At the r2SCAN level, Mg6Pd5As [Immm] shows a width of the photon-energy range with hyperbolic dispersion of 0.00 eV and a ⟨ε_2^inter⟩ (800–2500 nm) of 47.